Calculated properties

Cs2K2O4Ru [C2/m] by r²SCAN shifted to the HSE06 gap → refractive index at 589 nm (at 28° from c) 1.94, refractive index at 589 nm (at 56° from b) 2.16, refractive index at 589 nm (at 39° from b) 2.39
H2ILaO2 [P21/m] by r²SCAN shifted to the HSE06 gap → refractive index at 589 nm (nearly perpendicular to the bc plane) 2.02, refractive index at 589 nm (along b) 2.06, refractive index at 589 nm (at 4° from c) 2.09
CdInPSe [R3m] by r²SCAN+rVV10 shifted to the HSE06 gap → refractive index at 589 nm (across c) 3.07, refractive index at 589 nm (along c) 3.06
C3Ca3Se [P1] by r²SCAN shifted to the HSE06 gap → refractive index at 589 nm (at 29° from a) 2.45, refractive index at 589 nm (at 43° from c) 2.54, refractive index at 589 nm (at 33° from b) 3.74